PET-OMat-S (machine-learned potential) predicts that PbSi7C8 (R3m) (+0.5% biaxial strain in the (0001) plane) has a strain-induced change in total energy of 0.791 meV/atom and a half-trace of the in-plane stress tensor (compression negative) of 2.246 GPa.
PET-OMat-S (machine-learned potential) gives Al2NP (P3m1) (-2% biaxial strain in the (0001) plane) a strain-induced change in total energy of 7.332 meV/atom and a half-trace of the in-plane stress tensor (compression negative) of -4.074 GPa.